- the reaction Ru(hfac)2(CO)2(g) + 18 H2O(g) → Ru(s) + 12 CO2(g) + 13 H2(g) + 12 HF(g), hfac: hexafluoroacetylacetonate: rev-vdW-DF2 (remark: this method missed its lab check, putting depositions too far uphill) electronic reaction energy 0.71 eV, reaction free energy with each gas at 1 bar (200 °C) -13.16 eV, reaction free energy with each gas at 1 bar (300 °C) -15.45 eV, reaction free energy with each gas at 1 bar (400 °C) -17.79 eV
- interstitial Si near the interface of HfO2/SiO2 on Si(001), 2.6 Å into the amorphous SiO2 from interface 1, the upper (001) face of Si against SiO2, bonded to 2 O at charge +2, bonded to 1 O + 2 Si at charge -2: r²SCAN (remark: one site in one model; one charge is only metastable; includes a wider rearrangement of the stack; the defect moves or rebonds away from this site; the same calculation in HSE06 missed its lab check) transition level above valence band of Si (+1/0) -0.80 eV, transition level above valence band of Si (0/-1) 0.94 eV